Calculated properties

Formula & Space group & Theory & Effective mass of electrons [m_e] \\
\hline
FrCr₃S₅ & C2/m, No. 12 & r2SCAN meta-GGA & 1.60 \\